{"formula": "wurtzite ZnTe", "sg": "P63mc", "xc": "PET-MAD-S 1.6 (machine-learned potential)", "frequency of the lowest Γ-point optical mode (negative values denote imaginary frequencies) [cm-1]": 45.99}
{"formula": "TiRhCoAl", "sg": "P4mm", "xc": "MACE-MPA-0 (machine-learned potential)", "frequency of the lowest Γ-point optical mode (negative values denote imaginary frequencies) [cm-1]": 145.3}
{"formula": "indium scandium oxide InSc₃O₆", "sg": "R3", "xc": "MACE-MPA-0 (machine-learned potential)", "frequency of the lowest Γ-point optical mode (negative values denote imaginary frequencies) [cm-1]": 158.5}
{"formula": "WMoO6", "sg": "Cmm2", "xc": "SevenNet-l3i5 (machine-learned potential)", "frequency of the lowest Γ-point optical mode (negative values denote imaginary frequencies) [cm-1]": -26.05}
{"formula": "intermetallic PtCoNi₆", "sg": "P4/mmm", "xc": "SevenNet-l3i5 (machine-learned potential)", "frequency of the lowest Γ-point optical mode (negative values denote imaginary frequencies) [cm-1]": 106.9}
{"formula": "TaLi₂SbO₆", "sg": "R3̄", "xc": "MACE-MPA-0 (machine-learned potential)", "frequency of the lowest Γ-point optical mode (negative values denote imaginary frequencies) [cm-1]": -75.03}
{"formula": "zinc tin oxide ZnSnO₃", "sg": "R32", "xc": "LDA+U", "frequency of the lowest Γ-point optical mode (negative values denote imaginary frequencies) [cm-1]": 109.1}
{"formula": "AlB2", "sg": "P6/mmm", "xc": "DFT-PBE", "frequency of the lowest Γ-point optical mode (negative values denote imaginary frequencies) [cm-1]": 287.4}
{"formula": "lanthanum gallium scandium oxide La₂GaScO₆", "sg": "P4/mmm", "xc": "DFT (LDA)", "frequency of the lowest Γ-point optical mode (negative values denote imaginary frequencies) [cm-1]": -122.4}
{"formula": "NbHfCN", "sg": "P4/mmm", "xc": "DFT-PBEsol", "frequency of the lowest Γ-point optical mode (negative values denote imaginary frequencies) [cm-1]": 181.3}
{"formula": "tin selenide SnSe₂", "case": "2D slab, biaxial in-plane strain ε = +1.2%", "xc": "SevenNet-0+D3(BJ) (machine-learned potential)", "frequency of the lowest Γ-point optical mode (negative values denote imaginary frequencies) [cm-1]": 109.0}
{"formula": "InBN₂", "sg": "P6̄m2", "xc": "DFT (LDA)", "frequency of the lowest Γ-point optical mode (negative values denote imaginary frequencies) [cm-1]": -290.6}